Simulation summary

Mg2Ir3Sb in P-3m1 by DFT (PBEsol) → lowest optical-branch frequency at the BZ center (negative for an imaginary mode) 104.1 cm^-1, ρph(300 K) in the ab plane 26.01 μΩ-cm, 300 K lattice-scattering resistivity along c 18.74 μΩ-cm, EPC constant λ 0.332, electron mean free path at 300 K 19.43 nm
HfPd5Al in P4/mmm by DFT (PBEsol) → lowest optical-branch frequency at the BZ center (negative for an imaginary mode) 108.7 cm^-1, ρph(300 K) in the ab plane 5.708 μΩ-cm, 300 K lattice-scattering resistivity along c 8.122 μΩ-cm, EPC constant λ 0.091, electron mean free path at 300 K 37.41 nm
CrAu2 in P63/mmc by hybrid DFT (HSE06) (remark: not the ground state) → lowest optical-branch frequency at the BZ center (negative for an imaginary mode) 33.50 cm^-1
KTl2InBr4 in P2/m by DFT (PBEsol) → lowest optical-branch frequency at the BZ center (negative for an imaginary mode) 19.94 cm^-1, ε∞ (isotropic average) 4.871, zero-frequency electronic refractive index (directional average) 2.207